At the SevenNet-0 (machine-learned potential) level, Ag$_{2}$HgSiTe$_{4}$ in #121 (remark: without LO-TO splitting) shows a highest zone-center phonon of 314 cm⁻¹.